Calculated properties

r2SCAN+rVV10 predicts that As1 Fe1 Se2 Ti1 (space group P21/m, #11) has a largest atomic moment of 2.86 μB, a magnetisation of 0.00 T, a size of the spin polarisation at Fermi level of 0.00 % and a lead of parallel spins over the best other order of -59 meV per magnetic atom.

r2SCAN+U predicts that barium lead gallium oxide (BaPbGa2O5) (space group P2, #3) (non-spin-polarized) has a volume of 15.2 Å³ per atom.

r2SCAN+rVV10 predicts that chromium hafnium oxide (CrHfO5) (space group C2221, #20) has a magnetic moment of 0.00 μB per atom.

r2SCAN gives yttrium iron palladium arsenide (YFePdAs2) (space group P3m1, #156) a density of 6.86 g/cm³, an energy above competing phases of 97 meV/atom, a cohesive energy of 4.50 eV/atom and a states at Fermi level of 0.45 per eV per atom.

r2SCAN predicts that gallium silicide (GaSi5) (space group Pm-3n, #223) has a formation energy of 0.18 eV per atom.

r2SCAN gives Mo5Si2 (space group I-4m2) a formation energy of -0.29 eV per atom.

r2SCAN predicts that the (201) surface of Mn-Rh-Pt compound Mn4Rh3Pt (space group P4/mmm, #123) has a surface energy of 1.97 J/m².

r2SCAN+rVV10 predicts that lanthanum tin oxide (La2SnO5) (space group C2/c, #15) has a magnetic moment of 0.00 μB per atom.

an optimally tuned hybrid (PBE-based) predicts that lutetium magnesium tin oxide (Lu2MgSnO6) (space group P21/c, #14) has a tuned share of exact exchange at short range of 28.0 % and a spread of the Wannier function that it's tuned on of 1.12 Å².

r2SCAN predicts that barium hafnium selenide (Ba3HfSe5) (space group P4/ncc, #130) has a density of 5.60 g/cm³, an energy above competing phases of 66 meV/atom and a cohesive energy of 4.87 eV/atom.

r2SCAN predicts that magnesium vanadium oxide (MgVO2) (space group P21/c, #14) has a bulk modulus of 166 GPa.

r2SCAN predicts that ordered Hg0.5Zn0.5Te (space group P-4m2, #115) has a volume of 31.8 Å³ per atom.

r2SCAN+U gives Cu3 Fe1 Ga1 O9 Rh3 (space group P3m1, #156) a shear modulus of 51 GPa and a Young's modulus of 139 GPa.

r2SCAN+rVV10, by a search for non-collinear orders predicts that cesium bismuth iron oxide (CsBi5Fe6O17) (space group C2, #5) has a net moment with spins free to turn of 0.00 μB per formula unit.

r2SCAN predicts that the (010) surface of CrIrO5 (space group C2) has a surface energy of 0.73 J/m².

HSE06 predicts that calcium rhodium oxide (Ca2RhO5) (space group Pna21, #33) has a calculated band gap of 1.21 eV.

G0W0 from r2SCAN predicts that MgBO2F (space group P21/c) has a calculated excess of the least direct gap over the band gap by G0W0, before the exciton of 0.23 eV.

r2SCAN gives TmSc3O6 (space group R3) a density of 5.47 g/cm³ and an energy above competing phases of 45 meV/atom.

r2SCAN predicts that the Co-Ni-Pd-Cu compound Co6Ni4Pd3Cu11 (space group I4/mmm, #139) (remark: the magnetic order is undecided) has a magnetic moment of 0.57 μB per atom.

r2SCAN+rVV10 gives rock-salt ScP (space group Fm-3m) a magnetic moment of 0.00 μB per atom.

r2SCAN predicts that FeNi2Al3 (space group P-3m1) has a density of 5.93 g/cm³, an energy above competing phases of 33 meV/atom, a cohesive energy of 4.64 eV/atom and a states at Fermi level of 0.38 per eV per atom.

r2SCAN gives the C2 Ca2 O6(010) surface (space group C2/m, #12) a surface energy of 0.46 J/m². When C2 Ca2 O6 (R-3c) is measured, the surface energy is 0.23 J/m² (experimental).

r2SCAN gives wolframite-type InVO4 (space group P2/c) a density of 5.79 g/cm³, an energy above competing phases of 57 meV/atom and a cohesive energy of 5.30 eV/atom. In the lab, InVO4 (phase not stated) shows a density of 4.61 g/cm³ (crystalline phase).

r2SCAN+rVV10 gives Sc2CHF (space group R-3m, #166) a magnetic moment of 0.00 μB per atom.

r2SCAN gives O12 Ru2 Sr4 Te1 (space group C2/m, #12) a bulk modulus of 118 GPa.

the RPA on formation and cohesion (on r2SCAN's orbitals) predicts that Al1 Ba1 La1 O8 Sc2 Sr1 (space group Pc, #7) has a formation energy by the RPA of -3.54 eV per atom.

r2SCAN+rVV10 predicts that Ga2 S1 Se2 (space group Cc, #9) has a density of 4.62 g/cm³, an energy above competing phases of 2 meV/atom and a cohesive energy of 3.64 eV/atom.

r2SCAN+rVV10 gives As4 Si1 V4 (space group P21/m, #11) a largest atomic moment of 1.53 μB, a magnetisation of 0.00 T, a size of the spin polarisation at Fermi level of 0.00 % and a lead of parallel spins over the best other order of -74 meV per magnetic atom.

HSE06 predicts that Al1 Hf2 Ir1 Li2 Pt1 Sn1 (space group Cc, #9) has a calculated band gap of 1.77 eV.

r2SCAN predicts that SrCuZnF7 (space group Pnma) has a largest atomic moment of 1.20 μB, a magnetisation of 0.00 T and a lead of parallel spins over the best other order of -4 meV per magnetic atom.

r2SCAN gives the (001) surface of AlTaO4 (space group Pbcn) a surface energy of 1.34 J/m².

r2SCAN+rVV10 predicts that Bi2RuO7 (space group C2/c) has a volume of 16.0 Å³ per atom.